Calculated properties

Calculations on the reaction Zr(CH3)2(Cp)* → Zr(CH3)(Cp)* + CH3* on Si-terminated ZrSi2(021) (axes c < a < b) with rev-vdW-DF2 yield a TS Zr···C distance (bond cleavage) of 3.04 angstrom, a transition-state imaginary-mode wavenumber with immobile slab atoms, sign dropped of 89 cm-1, a net QTAIM charge on the adsorbate in the transition state of -0.09 e and a ZPE(TS) − ZPE(reactant state) of 0.04 eV.